At the SevenNet-l3i5 (machine-learned potential) level, Na4WO5 in I4 shows an elastic modulus C44 of 33.37 GPa, a Voigt-Reuss-Hill Poisson ratio ν_VRH of 0.263, a longitudinal sound velocity vl (polycrystalline) of 4.045 km s⁻¹, a polycrystalline transverse sound velocity of 2.296 km s⁻¹ and a θD^el of 320.1 K. According to DFT-PBEsol, Mg3ZnO4 in Pmmm (+2% biaxial strain in the (100) plane, other dimensions held) (remark: without LO-TO splitting) has a highest-frequency Γ mode without LO–TO splitting of 544 cm-1.